Formula  Space group  Functional  Volume [Å³ per atom]
Pt5Si2  C2/c, no. 15  optPBE-vdW  15.7
Ta2GeSeTe  P3m1, no. 156  BEEF-vdW  23.4